Computed values

- GdPd2Pb (space group Fm-3m, cubic): PBE volume 21 Å³/atom
- lead pyrosulfate (PbS2O7) (space group P-1, triclinic): r2SCAN+rVV10 net magnetic moment 0.0 μB/atom
- Na2Mg(N3)4 (space group P2/m, monoclinic): HSE06 calculated band gap 4.7 eV
- Co2NiB (space group I-4, tetragonal): r²SCAN net magnetic moment 0.8 μB/atom
- PaRhAs (space group P63/mmc, hexagonal), spin polarization neglected: r²SCAN formation energy -1.0 eV/atom
- Cs2Pd3TlS2 (space group P-3m1): r²SCAN volume 31 Å³/atom
- RbLiZrF6 (space group P4/nmm, tetragonal): r²SCAN calculated band gap 7.4 eV
- LiAlSe2 (space group Pna21): PBE volume 24 Å³/atom
- Ti3Cd2 (space group I4/mmm, tetragonal): r2SCAN+rVV10 formation energy 0.0 eV/atom
- KAgAu2Se2 (space group P2/c, monoclinic): HSE06 volume 31 Å³/atom
- gamma-dicalcium silicate (space group Pnma, orthorhombic): HSE06 calculated least direct gap 6.06 eV, density 2.97 g/cm³, energy above competing phases -35 meV/atom; vs expt.: density = 2.969 g/cm³ (olivine, X-ray cell)
- TiTa2O7 (space group C2/c, monoclinic): PBE net magnetic moment 0.0 μB/atom